When post-perovskite NaIrO3 is calculated with DFT-r2SCAN, the minimum plasma frequency over polarization directions is 0.37 eV, the solar absorption efficiency of a flat surface is 63 %, the plasmonic quality factor −ε1/ε2 at 633 nm is 0.00, the reflectivity at 633 nm is 13 % and the visible light transmittance of a film 10 nm thick is 65 %.
When rhombohedral Rb3Au4 (R-3m, No. 166) is calculated with r2SCAN+rVV10, the minimum plasma frequency over polarization directions is 1.73 eV, the solar absorption efficiency of a flat surface is 65 %, the plasmonic quality factor −ε1/ε2 at 1064 nm is 1.14, the reflectivity at 1064 nm is 52 %, the visible light transmittance of a film 10 nm thick is 49 % and the polarization contrast in reflectance at 1064 nm is 62 points.
We ran DFT-PBEsol on LiMgIn (Pmma) (wavelength: 250, thickness: 10) and found that its minimum plasma frequency over polarization directions is 4.61 eV and its second-largest principal plasma energy ħω_p as a fraction of the largest is 0.60.
When orthorhombic KTaNbO5 (Amm2, No. 38) is calculated with r2SCAN+rVV10, the minimum plasma frequency over polarization directions is 3.09 eV, the solar absorption efficiency of a flat surface is 58 %, the plasmonic quality factor −ε1/ε2 at 633 nm is 0.00 and the reflectivity at 633 nm is 31 %.
When tetragonal K2MgPd2 (P4/nmm, No. 129) (wavelength: 633, thickness: 10) is calculated with DFT-r2SCAN, the minimum plasma frequency over polarization directions is 2.22 eV, the second-largest principal plasma energy ħω_p as a fraction of the largest is 1, the reflectivity at 633 nm is 55 %, the plasmonic quality factor −ε1/ε2 at 633 nm is 0.81, the L* is 77 and the a* (redness/greenness) is -1.
When rhombohedral Sr4NiPt (R-3m, No. 166) (wavelength: 633, thickness: 10) is calculated with DFT-PBEsol, the minimum plasma frequency over polarization directions is 2.48 eV, the second-largest principal plasma energy ħω_p as a fraction of the largest is 0.98, the reflectivity at 633 nm is 55 %, the plasmonic quality factor −ε1/ε2 at 633 nm is 0.46, the L* is 75 and the a* (redness/greenness) is 2.
We ran DFT-r2SCAN on tetragonal CaNi2As2 (I4/mmm, No. 139) and found that its minimum plasma frequency over polarization directions is 4.35 eV, its solar absorption efficiency of a flat surface is 46 %, its plasmonic quality factor −ε1/ε2 at 633 nm is 0.00, its reflectivity at 633 nm is 49 %, its visible light transmittance of a film 10 nm thick is 33 % and its polarization contrast in reflectance at 633 nm is 8 points.
We ran DFT-r2SCAN on cubic CaIn3 (Pm-3m, No. 221) (wavelength: 532, thickness: 10) and found that its minimum plasma frequency over polarization directions is 7.36 eV, its second-largest principal plasma energy ħω_p as a fraction of the largest is 1, its reflectivity at 532 nm is 85 %, its plasmonic quality factor −ε1/ε2 at 532 nm is 2.30, its L* is 94 and its a* (redness/greenness) is 0.00.
When rhombohedral Rb2C6H (R-3m, No. 166) (wavelength: 1064, thickness: 10) is calculated with DFT-PBE, the minimum plasma frequency over polarization directions is 1.02 eV, the energy width ΔE of the transparent range above the lowest plasmon resonance is 0.92 eV, the reflectivity at 1064 nm is 65 %, the plasmonic quality factor −ε1/ε2 at 1064 nm is 4.35, the L* is 59 and the a* (redness/greenness) is 32.
We ran r2SCAN+rVV10 on tetragonal LiBi (P4/mmm, No. 123) and found that its minimum plasma frequency over polarization directions is 5.76 eV, its solar absorption efficiency of a flat surface is 16 %, its plasmonic quality factor −ε1/ε2 at 555 nm is 9.95, its reflectivity at 555 nm is 66 %, its visible light transmittance of a film 10 nm thick is 61 % and its polarization contrast in reflectance at 555 nm is 92 points.
When In3TaSe2 (P-6m2) is calculated with r2SCAN+rVV10, the minimum plasma frequency over polarization directions is 1.09 eV, the solar absorption efficiency of a flat surface is 29 %, the plasmonic quality factor −ε1/ε2 at 633 nm is 0.22, the reflectivity at 633 nm is 73 %, the visible light transmittance of a film 10 nm thick is 26 % and the polarization contrast in reflectance at 633 nm is 25 points.
We ran DFT-PBEsol on rhombohedral Ta2Cd6SnC (R-3m, No. 166) (wavelength: 532, thickness: 10) and found that its minimum plasma frequency over polarization directions is 4.96 eV, its second-largest principal plasma energy ħω_p as a fraction of the largest is 1, its reflectivity at 532 nm is 81 %, its plasmonic quality factor −ε1/ε2 at 532 nm is 1.58, its L* is 92 and its a* (redness/greenness) is -3.